At the transition-state theory on optB88-vdW//r²SCAN+rVV10 (no better than guessing on published processes) level, the initial uptake of bis(ethylcyclopentadienyl)ruthenium after the inhibitor butanal (100 Pa; a layer with a one-molecule gap in each cell wherever it stays) on bare Mo(110) versus methylated amorphous SiO₂ (a model of SiOCH), with 2.8 Si-CH₃ and 1.4 OH per nm² (precursor at 10 Pa) (remark: r2SCAN+rVV10 missed its lab check on sticking probabilities; first steps on ideal surfaces, not a film's selectivity; one patch of a glass that a learned potential made; the limits are for a further step that takes 1 s or no time; the slab may have a lower form; this approach missed its lab check on selectivity; uptake on Mo(110) may be too high; uptake on SiOCH may be too high) shows a lower bound on log10 of the ratio of uptake rates, Mo(110) to SiOCH, at 150 °C of -2.1 and an upper limit of log10(R_Mo(110)/R_SiOCH) for uptake at 150 °C of 1.6.